DFT results

We ran r²SCAN+D3(BJ)-ATM+SOC on Sr₂Ag₂SeTeF₂ in Cm (remark: doubtful: it includes the strain energy of another functional's geometry) and found that its ΔE vs. P4mm order is 3.317 meV atom⁻¹.

We ran HSEsol on ordered ReAl₀.₅Ga₀.₅Si in I4̄m2 (remark: doubtful: it includes the strain energy of another functional's geometry) and found that its ΔE vs. P4mm order is 3.800 meV atom⁻¹.